{"compound": "reaction O2* → 2 O* on Ru(10-15) precovered with 0.6 cymene per nm²", "system": "1.69 nm² cell, cymene: p-cymene", "method": "r2SCAN+rVV10//rev-vdW-DF2", "remark": "the same calculation in rev-vdW-DF2 missed its lab check on clean surfaces' barriers; an adsorbed state may be short-lived; it may split as it lands; the search may have missed a lower arrangement of the layer", "activation barrier from the adsorbed reactant [eV]": 0.26}